According to r²SCAN+rVV10, the reaction GeH4(g) → GeH3* + H* (dissociative adsorption) at the two atoms of one dimer (bare Si and bare Si) on clean Si(001)-2×1, strained by −1.5% in its plane (2.29 nm² cell) has a d_Ge-Si (new bond, final state) of 2.37 Å and a d_H-Si (new bond, final state) of 1.49 Å.